Calculated properties

amorphous HfO$_2$ film surface with an areal OH density of 6.7/nm², reaction [C2H5O]* + HfCl4 → Cl* + [C2H5O]HfCl3 at a full inhibitor layer of ethanol (bound by EtOH + OH* → C2H5O* + H2O; 5.9 per nm²), less one molecule per cell,, 1.19 nm² slab cell, gas phase at 10 Pa
functional: transition-state theory on rev-vdW-DF2//r²SCAN+rVV10
remark: not checked against measurements; from a constrained structure, not a true saddle; in the adsorbed product the ligand only bridges to the surface; one patch of a glass that a learned potential made; the top may be a constrained point on the way into the layer; with estimated vibrations
log10 of the backward rate constant (s⁻¹) at 250 °C: 3.9

clean (110) surface of tungsten, reaction [C2H3O2]* + MoCl5 → Cl* + [C2H3O2]MoCl4* at a full inhibitor layer of acetic acid (bound by AcOH → C2H3O2* + ½ H2; 7.4 per nm²), 1.48 nm² slab cell, gas phase at 10 Pa
functional: transition-state theory on r²SCAN+rVV10
remark: not checked against measurements; each molecule is taken to wait as the bound ion; with estimated vibrations
log10 of the backward rate constant (s⁻¹) at 400 °C: -1.4

amorphous Al$_2$O$_3$ film surface with an areal OH density of 7.2/nm², reaction [C6H5N]H* + Mo(NtBu)2(NMe2)2 → [C6H5N]Mo(NtBu)2(NMe2)* + HNMe2 (Mo(NtBu)2(NMe2)2 = bis(tert-butylimido)bis(dimethylamido)molybdenum) at a full inhibitor layer of aniline (bound by aniline + OH* → C6H6N* + H2O; 4.5 per nm²), less one molecule per cell,, 1.11 nm² slab cell, gas phase at 10 Pa
functional: transition-state theory on r²SCAN+rVV10
remark: not checked against measurements; one patch of a glass that a learned potential made; the slab has a lower form; with estimated vibrations
log10 of the backward rate constant (s⁻¹) at 250 °C: 9.2
lg of the reactive collision probability at the surface at 250 °C: -27.8

bare TiN(100) slab, reaction [C4H9S]* + MoCl5 → Cl* + [C4H9S]MoCl4* at a full inhibitor layer of butanethiol (bound by BuSH → C4H9S* + ½ H2; 5.6 per nm²), 1.78 nm² slab cell, gas phase at 10 Pa
functional: transition-state theory on optB88-vdW//r²SCAN+rVV10
remark: not checked against measurements; from a constrained structure, not a true saddle; in the adsorbed product the ligand only bridges to the surface; other bonds change too; the reference layer relaxed to a lower form; the top may be a constrained point on the way into the layer; with estimated vibrations
log10 of the backward rate constant (s⁻¹) at 400 °C: 7.7

clean (0001) surface of ruthenium, reaction HfCp(NMe2)3 → C11H22HfN3* + H* (by C-H scission; HfCp(NMe2)3 = (cyclopentadienyl)tris(dimethylamido)hafnium) at a full inhibitor layer of C6H6 (bound by C6H6 → C6H6*; 2.5 per nm²), 1.57 nm² slab cell, gas phase at 10 Pa
functional: transition-state theory on optB88-vdW//r²SCAN+rVV10
remark: not checked against measurements; includes a rearrangement of the surface; the inhibitors move aside, over an unknown barrier; with estimated vibrations
log10 of the backward rate constant (s⁻¹) at 250 °C: 7.2

clean (111) surface of copper, reaction [C5H7O2]* + AlMe2(OiPr) → Me* + [C5H7O2]AlMe(OiPr)* (AlMe2(OiPr) = isopropoxodimethylaluminium) at a full inhibitor layer of acetylacetone (enol) (bound by Hacac → C5H7O2* + ½ H2; 2.7 per nm²), 1.48 nm² slab cell, gas phase at 10 Pa
functional: transition-state theory on optB88-vdW//r²SCAN+rVV10
remark: not checked against measurements; a product has no bond to the surface, and might desorb; from a constrained structure, not a true saddle; with estimated vibrations
log10 of the backward rate constant (s⁻¹) at 250 °C: 3.6

amorphous SiO2 with 4.1 OH per nm², reaction O-H* + RuCp2 → O-Ru(C5H5)* + CpH (RuCp2 = bis(cyclopentadienyl)ruthenium), 1.45 nm² cell, gas at 10 Pa
functional: transition-state theory on rev-vdW-DF2//r²SCAN+rVV10
remark: this method missed its lab check on sticking probabilities; includes a surface proton's move; one patch of a glass that a learned potential made; the reference surface relaxed to a lower form; the slab has a lower form
log10 of the backward rate constant (s⁻¹) at 250 °C: 12.3

clean (110) surface of molybdenum, reaction MoO2Cl2 → MoOCl2* + O* at a full inhibitor layer of acetylacetone (enol) (bound by Hacac → C5H7O2* + ½ H2; 3.3 per nm²), 1.54 nm² slab cell, gas phase at 10 Pa
functional: transition-state theory on r²SCAN+rVV10
remark: not checked against measurements; from a constrained structure, not a true saddle; the inhibitors move aside, over an unknown barrier; the top may be a constrained point on the way into the layer; with estimated vibrations
log10 of the backward rate constant (s⁻¹) at 400 °C: 0.1

NH$_2$/NH-terminated amorphous Si$_3$N$_4$ (4.3 NH$_2$/nm², 4.3 NH/nm²), reaction Ru(PhEt)(Et-chd) → Ru(PhEt)* + Et-chd (Ru(PhEt)(Et-chd) = (1-ethyl-1,4-cyclohexadiene)(ethylbenzene)ruthenium), 1.16 nm² slab cell, gas phase at 10 Pa
functional: transition-state theory on HSE06-D3(BJ)//r²SCAN+rVV10
remark: r2SCAN+rVV10 missed its lab check on sticking probabilities; a lower path may exist; an approximate top, which may be no true saddle; its edge-sharing tetrahedra may be unusually reactive; one patch of a glass that a learned potential made; the slab has a lower form
log10 of the backward rate constant (s⁻¹) at 250 °C: 11.2
lg of the reactive collision probability at the surface at 250 °C: -12.2

native cobalt oxide, modelled as wurtzite CoO(0001) with 5.7 bridging OH/nm², reaction C6H6N* + H2 → aniline + H* at a full inhibitor layer of aniline (bound by aniline + OH* → C6H6N* + H2O; 3.6 per nm²), 1.40 nm² slab cell, gas phase at 10 Pa
functional: transition-state theory on rev-vdW-DF2//r²SCAN+rVV10
remark: r2SCAN+rVV10 missed its lab check on layers' densities and losses; the reference surface relaxed to a lower form; the surface rearranged as it relaxed; this method nearly closes the oxide's gap
log10 of the backward rate constant (s⁻¹) at 250 °C: 9.9
lg of the reactive collision probability at the surface at 250 °C: -6.5

clean (0001) surface of cobalt, reaction H2 → H* + H*, 0.84 nm² slab cell, gas phase at 10 Pa
functional: transition-state theory on r²SCAN+rVV10
remark: this method missed its lab check on barriers
log10 of the backward rate constant (s⁻¹) at 250 °C: 5.4
lg of the reactive collision probability at the surface at 250 °C: 0.0